Simulation summary

C (Fd-3m); GW (G0W0 from PBE); calculated minimum direct energy gap 7.388 eV [experiment: smallest direct gap = 7.02 eV (diamond, single crystal, 295 K, type IIb, optical)]